Computed values

compound & space group & functional & result \\
\hline
RbKMgCl$_{4}$ & I4mm, no. 107 & r2SCAN & m$_{h}$* (harmonic average over directions) 2.356 m0 \\
KAlSe$_{2}$ & I4/mcm, no. 140 & LDA & m$_{h}$* (harmonic average over directions) 0.736 m0 \\
WTeCl$_{4}$ & P-1, no. 2 & r²SCAN+D3(BJ) & m$_{h}$* (harmonic average over directions) 1.574 m0 \\
Ca$_{4}$PbTe$_{5}$ & I4/mmm, no. 139 & PBEsol & m$_{h}$* (harmonic average over directions) 0.162 m0; polycrystalline shear modulus in the Voigt-Reuss-Hill approximation 24.86 GPa; polycrystalline Young's modulus (Hill) 62.19 GPa; elastic constant C$_{11}$ 73.95 GPa; elastic constant C$_{12}$ 38.64 GPa \\